tetragonal Pd$_4$K$_3$F$_{13}$ (space group I4/mmm, tetragonal) by hybrid DFT (HSE06) -> calculated least direct gap 2.48 eV
Cs2PoF6 (space group Fm-3m) by hybrid DFT (HSE06) -> calculated least direct gap 6.48 eV
KAu2I3 (space group C2/m) by r²SCAN+rVV10 -> calculated least direct gap 1.59 eV
cubic Fe$_8$B$_{12}$O$_{29}$ (space group P$\bar{4}$3m, cubic) by r²SCAN+U -> calculated least direct gap 0.24 eV
tetragonal SrLi$_2$As$_2$ (space group I4/mmm, tetragonal) by hybrid DFT (HSE06) -> calculated least direct gap 0.97 eV
monoclinic HgNa$_2$S$_2$ (space group C2/m, monoclinic) by DFT (r2SCAN) -> calculated least direct gap 2.31 eV
tetragonal Sn$_2$AcKO$_6$ (space group P4/mmm, tetragonal) by hybrid DFT (HSE06) -> calculated least direct gap 3.05 eV
InAlTeO6 (space group P42nm) by DFT (r2SCAN) -> calculated least direct gap 2.10 eV
rhombohedral NbCd$_2$LuO$_6$ (space group R3, rhombohedral) by r²SCANh -> calculated least direct gap 4.53 eV, density 7.49 g/cm³, energy above competing phases 42 meV/atom
orthorhombic HfNa$_2$Cs$_2$Te$_4$ (space group C222, orthorhombic) by hybrid DFT (HSE06) -> calculated least direct gap 2.79 eV
double perovskite TaGaCa$_2$O$_6$ by hybrid DFT (HSE06) -> calculated least direct gap 6.19 eV
monoclinic GaCd$_3$Sb$_3$ (space group P2$_1$, monoclinic) by r²SCAN+rVV10 -> calculated least direct gap 0.56 eV